DFT results

An O atom (of a hydroxyl; neighbours In at 2.22 Å (which has 6 O), In at 2.24 Å (4 O), In at 2.46 Å (6 O); H at 1.004 Å; 1.0 Å from the defect) at interstitial H (charge -1; as a hydroxyl; nearest metals In at 2.5 Å, In at 2.6 Å, In at 2.7 Å, In at 2.8 Å and In at 2.9 Å) in amorphous In2O3 (a-In2O3) was studied in DFT-r2SCAN (remark: not checked against measurements; a learned potential made the glass; it may ionize in a larger cell; metals trap two of the electrons, and in HSE06 such forms are almost never as stable as charge +1; includes a lasting rearrangement of the glass; without the cell's charged background, about 0.2 eV higher per unit of positive charge; with the core hole its sign may differ), where its initial-state O 1s core-level shift (CLS) from the mean O binding energy in the defect-free film equals 0.93 eV and its ΔE_B(O 1s, initial state) with respect to the same site in the defect-free cell equals 0.97 eV.
Within DFT-r2SCAN, an O atom (bonded to 3 In and 1 Zn; 2.79 Å from the defect) at an O vacancy (charge 0; the missing O was bonded to 1 Ga and 3 Zn; nearest metals Zn at 1.6 Å, Ga at 1.7 Å, Zn at 2.3 Å, Zn at 2.5 Å and In at 3.2 Å) in In-Ga-Zn oxide (amorphous, 3:2:1 metal atomic ratio) (remark: not checked against measurements; a learned potential made the glass; with the core hole its sign may differ) is found to have an initial-state O 1s core-level shift (CLS) from the mean O binding energy in the defect-free film of -0.10 eV and a ΔE_B(O 1s, initial state) with respect to the same site in the defect-free cell of 0.13 eV.
Within DFT-r2SCAN, an O atom (bonded to 2 In and 1 Ga; 2.71 Å from the defect) at interstitial H (charge -1; as H on metal; nearest metals Ga at 1.5 Å, Ga at 2.6 Å, Ga at 2.9 Å, In at 2.9 Å and Ga at 3.0 Å) in amorphous oxide of In and Ga in the atomic ratio 1:1 (remark: not checked against measurements; a learned potential made the glass; usually not the lowest form at this charge; includes a lasting rearrangement of the glass; without the cell's charged background, about 0.2 eV higher per unit of positive charge; with the core hole its sign may differ) is found to have an initial-state O 1s core-level shift (CLS) from the mean O binding energy in the defect-free film of -0.38 eV and a ΔE_B(O 1s, initial state) with respect to the same site in the defect-free cell of -0.11 eV.
An O atom (neighbours Zn at 1.88 Å (which has 3 O), Ga at 1.94 Å (4 O), Zn at 2.13 Å (5 O), Zn at 2.15 Å (4 O); 2.12 Å from the defect) at an O vacancy (charge +2; the missing O was bonded to 4 Zn; nearest metals Zn at 1.9 Å, Zn at 2.0 Å, Zn at 2.3 Å, Zn at 2.4 Å and Ga at 2.9 Å) in amorphous Ga-Zn oxide (Ga:Zn = 1:5) was studied in DFT-r2SCAN (remark: not checked against measurements; a learned potential made the glass; without the cell's charged background, about 0.2 eV higher per unit of positive charge; with the core hole its sign may differ), where its initial-state O 1s core-level shift (CLS) from the mean O binding energy in the defect-free film equals 0.73 eV and its ΔE_B(O 1s, initial state) with respect to the same site in the defect-free cell equals 0.77 eV.
An O atom (bonded to 1 In and 2 Ga; 2.58 Å from the defect) at an O vacancy with one H 2.9 Å away (charge -1; as H on metal; the missing O was bonded to 3 In; the metals nearest to the vacant site are In at 1.9 Å, In at 1.9 Å, In at 2.0 Å, Zn at 2.9 Å and Ga at 3.5 Å) in melt-quenched amorphous InGaZnO4 (quench rate 3 K/ps) was studied in DFT-r2SCAN (remark: not checked against measurements; a learned potential made the glass; metals trap two of the electrons, and in HSE06 such forms are almost never as stable as charge +1; includes a lasting rearrangement of the glass; without the cell's charged background, about 0.2 eV higher per unit of positive charge; with the core hole its sign may differ), where its initial-state O 1s core-level shift (CLS) from the mean O binding energy in the defect-free film equals 0.26 eV and its ΔE_B(O 1s, initial state) with respect to the same site in the defect-free cell equals -0.10 eV.
Within DFT-r2SCAN, an O atom (bonded to 4 In; 3.04 Å from the defect) at an O vacancy with one H 4.1 Å away (charge -1; as H on metal; the missing O was bonded to 1 In and 2 Ga; the metals nearest to the vacant site are In at 1.6 Å, In at 1.6 Å, In at 2.9 Å, In at 3.2 Å and Ga at 3.5 Å) in amorphous oxide of In and Ga in the atomic ratio 2:1 (remark: not checked against measurements; a learned potential made the glass; metals trap two of the electrons, and in HSE06 such forms are almost never as stable as charge +1; without the cell's charged background, about 0.2 eV higher per unit of positive charge; with the core hole its sign may differ) is found to have an initial-state O 1s core-level shift (CLS) from the mean O binding energy in the defect-free film of -0.15 eV and a ΔE_B(O 1s, initial state) with respect to the same site in the defect-free cell of -0.20 eV.
Within DFT-r2SCAN, an O atom (bonded to 2 In and 2 Ga; to 2 In and 1 Ga without the defect; 3.05 Å from the defect) at an O vacancy with two H 2.2 and 4.7 Å away (charge +2; as one H on metal and a hydroxyl; the missing O was bonded to 2 In, 1 Ga and 1 Zn; the metals nearest to the vacant site are Zn at 2.0 Å, Ga at 2.1 Å, In at 2.5 Å, In at 2.9 Å and Ga at 3.2 Å) in In-Ga-Zn oxide (amorphous, 1:2:1 metal atomic ratio) (remark: not checked against measurements; a learned potential made the glass; without the cell's charged background, about 0.2 eV higher per unit of positive charge; with the core hole its sign may differ) is found to have an initial-state O 1s core-level shift (CLS) from the mean O binding energy in the defect-free film of 0.12 eV and a ΔE_B(O 1s, initial state) with respect to the same site in the defect-free cell of 0.51 eV.
Within DFT-r2SCAN, an O atom (bonded to 1 In, 1 Ga and 1 Zn; 3.53 Å from the defect) at an O vacancy (charge +2; the missing O was bonded to 4 In; nearest metals In at 2.3 Å, In at 2.4 Å, In at 2.4 Å, Zn at 2.8 Å and In at 3.3 Å) in In-Ga-Zn oxide (amorphous, 1:1:2 metal atomic ratio) (remark: not checked against measurements; a learned potential made the glass; includes a lasting rearrangement of the glass; without the cell's charged background, about 0.2 eV higher per unit of positive charge; with the core hole its sign may differ) is found to have an initial-state O 1s core-level shift (CLS) from the mean O binding energy in the defect-free film of -0.46 eV and a ΔE_B(O 1s, initial state) with respect to the same site in the defect-free cell of -0.02 eV.
Within DFT-r2SCAN, an O atom (bonded to 1 In and 3 Zn; 3.41 Å from the defect) at interstitial H (charge +1; as a hydroxyl; nearest metals Zn at 2.4 Å, Zn at 2.4 Å, Zn at 2.5 Å, In at 2.8 Å and Ga at 2.8 Å) in In-Ga-Zn oxide (amorphous, 1:3:6 metal atomic ratio) (remark: not checked against measurements; a learned potential made the glass; includes a lasting rearrangement of the glass; without the cell's charged background, about 0.2 eV higher per unit of positive charge; with the core hole its sign may differ) is found to have an initial-state O 1s core-level shift (CLS) from the mean O binding energy in the defect-free film of -0.24 eV and a ΔE_B(O 1s, initial state) with respect to the same site in the defect-free cell of 0.00 eV.
An O atom (neighbours Zn at 2.06 Å (which has 4 O), In at 2.12 Å (5 O), In at 2.17 Å (6 O), In at 2.37 Å (6 O)) in amorphous oxide of In and Zn in the atomic ratio 2:1 (defect-free, quenched sample 6) was studied in DFT-r2SCAN (remark: not checked against measurements; a learned potential made the glass), where its initial-state O 1s core-level shift (CLS) from the mean O binding energy in the defect-free film equals -0.36 eV.
An O atom (bonded to 2 In and 2 Zn; 3.05 Å from the defect) at an O vacancy holding one H (charge +1; as H on metal; the missing O was bonded to 1 In and 2 Zn; nearest metals Zn at 1.9 Å, Zn at 2.0 Å, In at 2.1 Å, In at 3.3 Å and Ga at 3.4 Å) in In-Ga-Zn oxide (amorphous, 3:1:2 metal atomic ratio) was studied in DFT-r2SCAN (remark: not checked against measurements; a learned potential made the glass; without the cell's charged background, about 0.2 eV higher per unit of positive charge; with the core hole its sign may differ), where its initial-state O 1s core-level shift (CLS) from the mean O binding energy in the defect-free film equals 0.10 eV and its ΔE_B(O 1s, initial state) with respect to the same site in the defect-free cell equals 0.13 eV.
An O atom (bonded to 3 Ga; 3.73 Å from the defect) at an O vacancy holding one H (charge -1; as H on metal; the missing O was bonded to 3 Ga; nearest metals Ga at 1.7 Å, Ga at 1.9 Å, Ga at 2.1 Å, Ga at 3.1 Å and Ga at 3.3 Å) in amorphous Ga2O3 (a-Ga2O3) was studied in DFT-r2SCAN (remark: not checked against measurements; a learned potential made the glass; metals trap two of the electrons; includes a lasting rearrangement of the glass; without the cell's charged background, about 0.2 eV higher per unit of positive charge; with the core hole its sign may differ), where its initial-state O 1s core-level shift (CLS) from the mean O binding energy in the defect-free film equals -0.09 eV and its ΔE_B(O 1s, initial state) with respect to the same site in the defect-free cell equals 0.22 eV.
An O atom (bonded to 4 In; 3.48 Å from the defect) at interstitial H (charge -1; as a hydroxyl; nearest metals Zn at 2.5 Å, In at 2.7 Å, In at 2.9 Å, In at 2.9 Å and In at 3.1 Å) in amorphous oxide of In and Zn in the atomic ratio 5:1 was studied in DFT-r2SCAN (remark: not checked against measurements; a learned potential made the glass; it may ionize in a larger cell; metals trap two of the electrons, and in HSE06 such forms are almost never as stable as charge +1; includes a lasting rearrangement of the glass; without the cell's charged background, about 0.2 eV higher per unit of positive charge; with the core hole its sign may differ), where its initial-state O 1s core-level shift (CLS) from the mean O binding energy in the defect-free film equals 0.14 eV and its ΔE_B(O 1s, initial state) with respect to the same site in the defect-free cell equals 0.03 eV.
Within DFT-r2SCAN, an O atom (bonded to 4 Zn; 3.52 Å from the defect) at an O vacancy holding one H (charge +1; as H on metal; the missing O was bonded to 1 In and 2 Zn; nearest metals Zn at 1.8 Å, In at 2.0 Å, Zn at 2.6 Å, Zn at 3.4 Å and Zn at 3.4 Å) in In-Ga-Zn oxide (amorphous, 2:1:3 metal atomic ratio) (remark: not checked against measurements; a learned potential made the glass; without the cell's charged background, about 0.2 eV higher per unit of positive charge; with the core hole its sign may differ) is found to have an initial-state O 1s core-level shift (CLS) from the mean O binding energy in the defect-free film of -0.22 eV and a ΔE_B(O 1s, initial state) with respect to the same site in the defect-free cell of 0.09 eV.
Within DFT-r2SCAN, an O atom (bonded to 1 In and 2 Ga; 2.84 Å from the defect) at an O vacancy holding one H (charge +1; as H on metal; the missing O was bonded to 1 In and 2 Ga; nearest metals Ga at 1.7 Å, In at 2.0 Å, Ga at 2.6 Å, Ga at 3.3 Å and In at 3.4 Å) in amorphous oxide of In and Ga in the atomic ratio 1:2 (remark: not checked against measurements; a learned potential made the glass; without the cell's charged background, about 0.2 eV higher per unit of positive charge; with the core hole its sign may differ) is found to have an initial-state O 1s core-level shift (CLS) from the mean O binding energy in the defect-free film of 0.92 eV and a ΔE_B(O 1s, initial state) with respect to the same site in the defect-free cell of 0.37 eV.
An O atom (bonded to 3 Ga; 2.93 Å from the defect) at an O vacancy holding one H (charge +1; as H on metal; the missing O was bonded to 2 Ga and 1 Zn; nearest metals Zn at 1.9 Å, Ga at 2.0 Å, Ga at 2.4 Å, Zn at 3.2 Å and Ga at 3.3 Å) in amorphous oxide of Ga and Zn in the atomic ratio 1:2 was studied in DFT-r2SCAN (remark: not checked against measurements; a learned potential made the glass; without the cell's charged background, about 0.2 eV higher per unit of positive charge; with the core hole its sign may differ), where its initial-state O 1s core-level shift (CLS) from the mean O binding energy in the defect-free film equals 0.34 eV and its ΔE_B(O 1s, initial state) with respect to the same site in the defect-free cell equals 0.18 eV.
Within DFT-r2SCAN, an O atom (bonded to 1 Ga and 3 Zn; 3.20 Å from the defect) at an O vacancy holding two H (charge +2; as one H on metal and a hydroxyl; the missing O was bonded to 1 Ga and 2 Zn; nearest metals Ga at 1.7 Å, Zn at 2.1 Å, Zn at 2.1 Å, Zn at 2.9 Å and Zn at 3.8 Å) in amorphous Ga-Zn oxide (Ga:Zn = 1:1) (remark: not checked against measurements; a learned potential made the glass; without the cell's charged background, about 0.2 eV higher per unit of positive charge; with the core hole its sign may differ) is found to have an initial-state O 1s core-level shift (CLS) from the mean O binding energy in the defect-free film of -0.19 eV and a ΔE_B(O 1s, initial state) with respect to the same site in the defect-free cell of 0.14 eV.
An O atom (bonded to 1 In, 2 Ga and 1 Zn; to 1 In, 1 Ga and 1 Zn without the defect; 3.24 Å from the defect) at interstitial H (charge -1; as a hydroxyl; nearest metals Ga at 2.5 Å, Zn at 2.5 Å, Zn at 2.6 Å, Ga at 2.7 Å and In at 2.9 Å) in In-Ga-Zn oxide (amorphous, 1:3:2 metal atomic ratio) was studied in DFT-r2SCAN (remark: not checked against measurements; a learned potential made the glass; metals trap two of the electrons, and in HSE06 such forms are almost never as stable as charge +1; includes a lasting rearrangement of the glass; without the cell's charged background, about 0.2 eV higher per unit of positive charge; with the core hole its sign may differ), where its initial-state O 1s core-level shift (CLS) from the mean O binding energy in the defect-free film equals 0.05 eV and its ΔE_B(O 1s, initial state) with respect to the same site in the defect-free cell equals -0.05 eV.
An O atom (bonded to 1 In and 3 Zn; 3.48 Å from the defect) at interstitial H (charge +1; as a hydroxyl; nearest metals Zn at 2.5 Å, In at 2.6 Å, Zn at 2.6 Å, Zn at 2.6 Å and In at 3.0 Å) in amorphous oxide of In and Zn in the atomic ratio 1:2 was studied in DFT-r2SCAN (remark: not checked against measurements; a learned potential made the glass; includes a lasting rearrangement of the glass; without the cell's charged background, about 0.2 eV higher per unit of positive charge; with the core hole its sign may differ), where its initial-state O 1s core-level shift (CLS) from the mean O binding energy in the defect-free film equals -0.04 eV and its ΔE_B(O 1s, initial state) with respect to the same site in the defect-free cell equals 0.55 eV.
An O atom (neighbours Ga at 1.83 Å (which has 4 O), Ga at 1.92 Å (5 O), In at 2.12 Å (6 O); 3.65 Å from the defect) at an O vacancy (charge 0; the missing O was bonded to 1 In and 2 Ga; nearest metals In at 1.2 Å, Ga at 1.6 Å, Ga at 3.2 Å, Ga at 3.3 Å and Ga at 3.4 Å) in In-Ga-Zn oxide (amorphous, 1:4:1 metal atomic ratio) was studied in DFT-r2SCAN (remark: not checked against measurements; a learned potential made the glass; includes a lasting rearrangement of the glass; with the core hole its sign may differ), where its initial-state O 1s core-level shift (CLS) from the mean O binding energy in the defect-free film equals 0.20 eV and its ΔE_B(O 1s, initial state) with respect to the same site in the defect-free cell equals 0.80 eV.
An O atom (bonded to 1 In and 3 Zn; 3.49 Å from the defect) at an O vacancy holding one H (charge -1; as H on metal; the missing O was bonded to 1 In and 3 Zn; nearest metals Zn at 1.5 Å, Zn at 1.9 Å, In at 2.2 Å, Zn at 2.7 Å and Zn at 2.9 Å) in amorphous oxide of In and Zn in the atomic ratio 1:3 was studied in DFT-r2SCAN (remark: not checked against measurements; a learned potential made the glass; it may ionize in a larger cell; metals trap two of the electrons, and in HSE06 such forms are almost never as stable as charge +1; without the cell's charged background, about 0.2 eV higher per unit of positive charge; with the core hole its sign may differ), where its initial-state O 1s core-level shift (CLS) from the mean O binding energy in the defect-free film equals -0.15 eV and its ΔE_B(O 1s, initial state) with respect to the same site in the defect-free cell equals -0.15 eV.
Within DFT-r2SCAN, an O atom (bonded to 3 In and 1 Ga; 3.50 Å from the defect) at an O vacancy (charge +2; the missing O was bonded to 2 In and 1 Ga; nearest metals Ga at 2.3 Å, In at 2.5 Å, In at 2.5 Å, Ga at 2.6 Å and In at 2.9 Å) in amorphous oxide of In and Ga in the atomic ratio 3:1 (remark: not checked against measurements; a learned potential made the glass; without the cell's charged background, about 0.2 eV higher per unit of positive charge; with the core hole its sign may differ) is found to have an initial-state O 1s core-level shift (CLS) from the mean O binding energy in the defect-free film of 0.69 eV and a ΔE_B(O 1s, initial state) with respect to the same site in the defect-free cell of 0.29 eV.
Within DFT-r2SCAN, an O atom (bonded to 1 In and 2 Ga; 3.31 Å from the defect) at an O vacancy with one H 3.2 Å away (charge -1; as H on metal; the missing O was bonded to 3 Ga; the metals nearest to the vacant site are Ga at 1.6 Å, In at 1.8 Å, Ga at 2.1 Å, Ga at 3.1 Å and Ga at 3.4 Å) in amorphous oxide of In and Ga in the atomic ratio 1:5 (remark: not checked against measurements; a learned potential made the glass; metals trap two of the electrons, and in HSE06 such forms are almost never as stable as charge +1; without the cell's charged background, about 0.2 eV higher per unit of positive charge; with the core hole its sign may differ) is found to have an initial-state O 1s core-level shift (CLS) from the mean O binding energy in the defect-free film of 0.21 eV and a ΔE_B(O 1s, initial state) with respect to the same site in the defect-free cell of -0.14 eV.
An O atom (bonded to 3 In; 3.06 Å from the defect) at an O vacancy holding one H (charge +1; as H on metal; the missing O was bonded to 2 In and 1 Ga; nearest metals Ga at 2.0 Å, In at 2.3 Å, In at 2.7 Å, Zn at 3.7 Å and Ga at 3.8 Å) in In-Ga-Zn oxide (amorphous, 10:1:1 metal atomic ratio) was studied in DFT-r2SCAN (remark: not checked against measurements; a learned potential made the glass; without the cell's charged background, about 0.2 eV higher per unit of positive charge; with the core hole its sign may differ), where its initial-state O 1s core-level shift (CLS) from the mean O binding energy in the defect-free film equals 0.41 eV and its ΔE_B(O 1s, initial state) with respect to the same site in the defect-free cell equals 0.31 eV.
Within DFT-r2SCAN, an O atom (bonded to 3 Ga; 2.50 Å from the defect) at an O vacancy (charge +2; the missing O was bonded to 3 Ga; nearest metals Ga at 1.9 Å, Ga at 2.2 Å, Ga at 2.3 Å, Ga at 3.0 Å and Ga at 3.5 Å) in amorphous oxide of Ga and Zn in the atomic ratio 5:1 (remark: not checked against measurements; a learned potential made the glass; without the cell's charged background, about 0.2 eV higher per unit of positive charge; with the core hole its sign may differ) is found to have an initial-state O 1s core-level shift (CLS) from the mean O binding energy in the defect-free film of -0.27 eV and a ΔE_B(O 1s, initial state) with respect to the same site in the defect-free cell of 0.28 eV.
Within DFT-r2SCAN, an O atom (bonded to 2 In and 2 Zn; 3.07 Å from the defect) at an O vacancy holding one H (charge -1; as H on metal; the missing O was bonded to 1 In and 3 Zn; nearest metals Zn at 1.8 Å, Zn at 2.0 Å, Zn at 2.2 Å, In at 2.7 Å and Zn at 3.0 Å) in amorphous oxide of In and Zn in the atomic ratio 1:5 (remark: not checked against measurements; a learned potential made the glass; it may ionize in a larger cell; metals trap two of the electrons, and in HSE06 such forms are almost never as stable as charge +1; includes a lasting rearrangement of the glass; without the cell's charged background, about 0.2 eV higher per unit of positive charge; with the core hole its sign may differ) is found to have an initial-state O 1s core-level shift (CLS) from the mean O binding energy in the defect-free film of 0.38 eV and a ΔE_B(O 1s, initial state) with respect to the same site in the defect-free cell of 0.16 eV.
An O atom (bonded to 2 In and 1 Ga; 3.65 Å from the defect) at an O vacancy (charge 0; the missing O was bonded to 1 In and 2 Ga; nearest metals In at 1.6 Å, Ga at 1.8 Å, Ga at 2.1 Å, In at 2.9 Å and In at 3.6 Å) in In-Ga-Zn oxide (amorphous, 2:3:1 metal atomic ratio) was studied in DFT-r2SCAN (remark: not checked against measurements; a learned potential made the glass; with the core hole its sign may differ), where its initial-state O 1s core-level shift (CLS) from the mean O binding energy in the defect-free film equals -0.27 eV and its ΔE_B(O 1s, initial state) with respect to the same site in the defect-free cell equals -0.22 eV.
Within DFT-r2SCAN, an O atom (bonded to 2 In and 1 Zn; 3.22 Å from the defect) at an O vacancy (charge +2; the missing O was bonded to 1 In, 1 Ga and 2 Zn; nearest metals Ga at 2.1 Å, Zn at 2.4 Å, In at 2.6 Å, Zn at 2.8 Å and In at 3.1 Å) in In-Ga-Zn oxide (amorphous, 2:1:2 metal atomic ratio) (remark: not checked against measurements; a learned potential made the glass; includes a lasting rearrangement of the glass; without the cell's charged background, about 0.2 eV higher per unit of positive charge; with the core hole its sign may differ) is found to have an initial-state O 1s core-level shift (CLS) from the mean O binding energy in the defect-free film of -0.39 eV and a ΔE_B(O 1s, initial state) with respect to the same site in the defect-free cell of 0.08 eV.
Within DFT-r2SCAN, an O atom (bonded to 2 Ga and 1 Zn; 3.63 Å from the defect) at interstitial H (charge +1; as a hydroxyl; nearest metals Ga at 2.4 Å, Ga at 2.4 Å, Ga at 2.6 Å, Ga at 2.9 Å and Ga at 2.9 Å) in amorphous oxide of Ga and Zn in the atomic ratio 2:1 (remark: not checked against measurements; a learned potential made the glass; includes a lasting rearrangement of the glass; without the cell's charged background, about 0.2 eV higher per unit of positive charge; with the core hole its sign may differ) is found to have an initial-state O 1s core-level shift (CLS) from the mean O binding energy in the defect-free film of 0.17 eV and a ΔE_B(O 1s, initial state) with respect to the same site in the defect-free cell of 0.26 eV.
Within DFT-r2SCAN, an O atom (bonded to 1 In and 3 Zn; 3.48 Å from the defect) at an O vacancy (charge +2; the missing O was bonded to 2 In and 2 Zn; nearest metals In at 2.4 Å, In at 2.7 Å, Zn at 2.7 Å, Zn at 2.7 Å and Zn at 2.7 Å) in amorphous oxide of In and Zn in the atomic ratio 1:1 (remark: not checked against measurements; a learned potential made the glass; without the cell's charged background, about 0.2 eV higher per unit of positive charge; with the core hole its sign may differ) is found to have an initial-state O 1s core-level shift (CLS) from the mean O binding energy in the defect-free film of 0.11 eV and a ΔE_B(O 1s, initial state) with respect to the same site in the defect-free cell of -0.17 eV.